* SrHg3Ti4O12 in R-3: r²SCAN with the gap of HSE06, with independent particles film k at 532 nm 0.00, film RI at 532 nm 2.57